DFT results

[HSE06 (partly with r2SCAN force constants) + T-matrix and Boltzmann transport] sapphire (aluminum oxide), substitutional La impurity at the Al site (LaAl), neutral, La relaxed off the site, 1e20 defects/cm³, averaged over directions (remark: the same calculation in r2SCAN missed its lab check; may not be converged in the phonon mesh): lattice thermal conductivity at 300 K (with only the defect's mass change) = 27.9 W/(m K), lattice thermal conductivity at 300 K (with only the defect's force-constant change) = 30.6 W/(m K)